Calculated properties

r2SCAN meta-GGA gives intermetallic Mo₂Rh (space group I4/mmm) a 4d orbital population per Mo atom (occupied states) of 5.1, a centre of gravity of the occupied Mo 4d states with respect to the Fermi energy of -2.75 eV, a 4d orbital population per Rh atom (occupied states) of 8.2 and a centre of gravity of the occupied Rh 4d states with respect to the Fermi energy of -3.24 eV.